DFT-r2SCAN predicts that the complex formed by Nb incorporated on the W sublattice and O incorporated on the Se sublattice (Nb_W–O_Se) in 2H-WSe2 (2H polytype, lattice fixed to experiment, defect charge -1, point group Cs) has a mean O–W distance (defect O to 2 W neighbours) of 2.056 Å and a total spin magnetic moment of 0 μ_B.